Simulation summary

A surface Si atom (bonded to F and 2 Si, and to C of the adsorbate; 1.4 Å below the adsorbate-free surface's top heavy atom) beside reacted CoCp(CO)2 (inserted into a surface Si-Si bond) on Si(100)-(2×1) with the dangling bond of every dimer atom saturated by one F (adsorbate coverage of 0.85 per nm²) was studied in PBEsol ΔSCF on r2SCAN+rVV10 geometries (remark: its lab check passed, but had no case like this; other products may be lower), where its binding energy E<sub>b</sub> of the silicon 2p3/2 level with respect to the vacuum level of the surface without adsorbates (calibrated to one measured line) equals 106.60 eV and its silicon 2p3/2 core-electron binding energy shift (ΔCEBE) from the same level in the substrate equals 0.97 eV.

A surface Si atom (bonded to 3 Si and 4 Ti, and to O of the adsorbate; level with the adsorbate-free surface's top heavy atom) beside intact adsorbed EtCOOH on clean (001)-oriented C54 TiSi<sub>2</sub> surface (adsorbate coverage of 0.64 per nm²) was studied in r2SCAN ΔSCF on r2SCAN+rVV10 geometries (remark: its lab check passed, but had no case like this; the thin slab distorts; the surface is metastable, as it has a lower form; a bond of the surface opens), where its Si 2p3/2 binding energy (referenced to the Fermi level, calibrated to one measured line) equals 99.81 eV, its silicon 2p3/2 core-electron binding energy shift (ΔCEBE) from the same level in the substrate equals 0.84 eV, its initial-state contribution to the substrate-referenced silicon 2p3/2 binding-energy shift equals 0.80 eV and its relaxation contribution to the Si 2p3/2 chemical shift with respect to the substrate peak equals 0.04 eV.

A Si atom (bonded to N and 3 C; one of 2 alike) of intact adsorbed SiMe3(NHSiMe3) on uncovered (0001) face of ruthenium (adsorbate coverage of 0.99 per nm²) was studied in RPBE ΔSCF on r2SCAN+rVV10 geometries (remark: its lab check passed, but had no case like this; at best metastable, as a reacted form is lower), where its Si 2p3/2 binding energy (referenced to the Fermi level, calibrated to one measured line) equals 100.52 eV.

A surface Si atom (bonded to 3 Co and 2 Si, and to In of the adsorbate; level with the adsorbate-free surface's top heavy atom; one of 2 alike) beside reacted InCl3 (split into Cl2In (on Co and Si) and Cl (on Co and Si)) on bare CoSi2(111), ending in a Si-Co-Si trilayer (coverage 0.91 per nm²) was studied in RPBE ΔSCF on r2SCAN+rVV10 geometries (remark: its lab check passed, but had no case like this; other products may be lower), where its Si 2p3/2 binding energy (referenced to the Fermi level, calibrated to one measured line) equals 98.90 eV and its silicon 2p3/2 core-electron binding energy shift (ΔCEBE) from the same level in the substrate equals -0.59 eV.

A surface Si atom (bonded to 3 O, and to O of the adsorbate; 3.8 Å below the adsorbate-free surface's top heavy atom) beside adsorbed atomic O on α-cristobalite SiO<sub>2</sub>(101) with OSiMe3 and OH coverages of 2.4 and 2.4 nm⁻² (adsorbate coverage of 0.61 per nm²) was studied in PBEsol ΔSCF on r2SCAN+rVV10 geometries (remark: its lab check passed, but had no case like this; one of several forms of this termination; at best metastable, as a reacted form is lower; a bond of the surface opens), where its binding energy E<sub>b</sub> of the silicon 2p3/2 level with respect to the vacuum level of the surface without adsorbates (calibrated to one measured line) equals 107.56 eV and its silicon 2p3/2 core-electron binding energy shift (ΔCEBE) from the same level in the substrate equals -0.02 eV.

Within HSE06 ΔSCF on r2SCAN+rVV10 geometries, a Si atom (bonded to 4 Br) of gaseous silicon tetrabromide (SiBr4) (isolated, in vacuum) is found to have a Si 2p3/2 CEBE (vs. vacuum, calibrated to one measured line) of 109.74 eV and a Si 2p3/2 BE shift from Si with 4 bonded H neighbors in SiH<sub>4</sub> vapor of 2.64 eV.

A surface Si atom (bonded to 3 N, and to C of the adsorbate; 1.2 Å below the adsorbate-free surface's top heavy atom) beside reacted AlMe3 (split into C2H6AlF (with F from the slab, with no bond to the surface) and CH3 (on Si)) on β-Si3N4(0001) with 6.0 F and 6.0 NH per nm² (adsorbate coverage of 0.67 per nm²) was studied in PBEsol ΔSCF on r2SCAN+rVV10 geometries (remark: its lab check passed, but had no case like this; other products may be lower), where its binding energy E<sub>b</sub> of the silicon 2p3/2 level with respect to the vacuum level of the surface without adsorbates (calibrated to one measured line) equals 106.50 eV and its silicon 2p3/2 core-electron binding energy shift (ΔCEBE) from the same level in the substrate equals -0.13 eV.

Within HSE06 ΔSCF on r2SCAN+rVV10 geometries, a Si atom (in H2ISi; bonded to 2 H and I, and to Ge of the surface) of reacted SiH2I2 (split into H2ISi (on Ge) and I (on Ge)) on bare Ge(100), with buckled dimers (p(2×2)) (coverage 0.78 per nm²) (remark: its lab check passed, but had no case like this; other products may be lower; less sure, as electrons probably drifted into a level that the hole pulls down) is found to have a binding energy E<sub>b</sub> of the silicon 2p3/2 level with respect to the vacuum level of the surface without adsorbates (calibrated to one measured line) of 105.66 eV.

Within r2SCAN ΔSCF on r2SCAN+rVV10 geometries, a Si atom (bonded to O and 3 C) of intact adsorbed SiMe3(OMe) on uncovered (111) face of copper (adsorbate coverage of 1.14 per nm²) (remark: its lab check passed, but had no case like this; the hole is probably overscreened in this small cell) is found to have a Si 2p3/2 binding energy (referenced to the Fermi level, calibrated to one measured line) of 101.23 eV.

A Si atom (bonded to 4 Cl, and to N of the surface) of intact adsorbed SiCl4 on bare (100) face of TiN (adsorbate coverage of 0.86 per nm²) was studied in r2SCAN ΔSCF on r2SCAN+rVV10 geometries (remark: its lab check passed, but had no case like this; at best metastable, as a reacted form is lower), where its Si 2p3/2 binding energy (referenced to the Fermi level, calibrated to one measured line) equals 101.97 eV.

A surface Si atom (bonded to 4 C; 1.5 Å below the surface's top heavy atom; one of 8 alike) of bare 4H-SiC(11-20) was studied in HSE06 ΔSCF on r2SCAN+rVV10 geometries, where its Si 2p3/2 CEBE (vs. vacuum, calibrated to one measured line) equals 105.44 eV and its silicon 2p3/2 core-electron binding energy shift (ΔCEBE) from the same level in the substrate equals -0.12 eV.

A surface Si atom (bonded to 4 Ni and Si, and to Ti of the adsorbate; 0.2 Å above the adsorbate-free surface's top heavy atom) beside intact adsorbed TiCl4 on clean NiSi(010) surface (indexed in Pnma with b as the shortest axis) (adsorbate coverage of 0.89 per nm²) was studied in r2SCAN ΔSCF on r2SCAN+rVV10 geometries (remark: its lab check passed, but had no case like this; the thin slab distorts; the surface is metastable, as it has a lower form; may be in another magnetic state; at best metastable, as a reacted form is lower), where its Si 2p3/2 binding energy (referenced to the Fermi level, calibrated to one measured line) equals 98.53 eV, its silicon 2p3/2 core-electron binding energy shift (ΔCEBE) from the same level in the substrate equals -1.03 eV, its initial-state contribution to the substrate-referenced silicon 2p3/2 binding-energy shift equals -0.73 eV and its relaxation contribution to the Si 2p3/2 chemical shift with respect to the substrate peak equals -0.30 eV.

A Si atom (in C6H15O3Si; bonded to 3 O, and to Ru of the surface) of reacted Si(OEt)4 (split into C6H15O3Si (on Al and Ru) and C2H5O (on Al and Ru)) on bare (110) face of RuAl (adsorbate coverage of 1.00 per nm²) was studied in RPBE ΔSCF on r2SCAN+rVV10 geometries (remark: its lab check passed, but had no case like this; other products may be lower), where its Si 2p3/2 binding energy (referenced to the Fermi level, calibrated to one measured line) equals 101.29 eV.